According to DD-PBE0 on HSE06 geometries, Cl_As in gallium monoarsenide (GaAs) (charge +1, spin 1/2, about C3v symmetry, nucleus: As with 4 Ga at 2.44 to 2.45 Å, 10.19 Å from the atom with the most spin, mean of 3 alike) (remark: this charge is never the stable one; the isotropic part lacks core polarization) has an isotropic part of the ⁷⁵As hyperfine interaction of 19.1 MHz and a ⁷⁵As anisotropic hyperfine constant b (A∥ = a + 2b) of 0.31 MHz.